Computed values

## orthorhombic Bi₂ZnBa₂ (Ibam, No. 72), uniaxial [010] strain of +1.2%
MACE-MPA-0 (machine-learned potential) results
energy difference ΔE with respect to the unstrained lattice: 0.851 meV/atom
uniaxial normal stress (compression negative): 0.581 GPa

## orthorhombic Al₆NiPtTi₄ (Imm2, No. 44), +1% biaxial strain parallel to (001)
EAM (force field) results
energy difference ΔE with respect to the unstrained lattice: 0.963 meV/atom
average in-plane normal stress (+ tensile, − compressive): 0.913 GPa

## hexagonal LaFCl₂ (P6₃/mmc, No. 194), -1.6% biaxial strain parallel to (0001)
SevenNet-l3i5+D3(BJ) (machine-learned potential) results
energy difference ΔE with respect to the unstrained lattice: 5.781 meV/atom
average in-plane normal stress (+ tensile, − compressive): -2.510 GPa

## orthorhombic Ni₂W (Cmcm, No. 63), -2% biaxial strain parallel to (001)
MACE-MPA-0 (machine-learned potential) results
energy difference ΔE with respect to the unstrained lattice: 14.65 meV/atom
average in-plane normal stress (+ tensile, − compressive): -9.689 GPa

## Ta2Co (I4/mcm), +2% biaxial strain in the (110) plane
PET-MAD-S 1.6 (machine-learned potential) results
energy difference ΔE with respect to the unstrained lattice: 11.24 meV/atom
average in-plane normal stress (+ tensile, − compressive): 5.713 GPa

## orthorhombic BrI (Cmcm, No. 63), -2% biaxial strain parallel to (001)
optPBE-vdW results
remark: doubtful: it relaxed to a cell whose proportions differ from the given one's by over 8%
energy difference ΔE with respect to the unstrained lattice: 1.556 meV/atom
average in-plane normal stress (+ tensile, − compressive): -0.237 GPa

## tetragonal Al₄Co₅Ti (P4/mmm, No. 123), uniaxial [110] strain of +1%
SevenNet-l3i5 (machine-learned potential) results
energy difference ΔE with respect to the unstrained lattice: 0.729 meV/atom
uniaxial normal stress (compression negative): 1.947 GPa

## trigonal ordered PtS₁.₆Se₀.₄ (P-3m1, No. 164), uniaxially strained by +3% along [1-100], zero transverse strain
r2SCAN+D3(BJ) results
energy difference ΔE with respect to the unstrained lattice: 10.49 meV/atom
uniaxial normal stress (compression negative): 5.876 GPa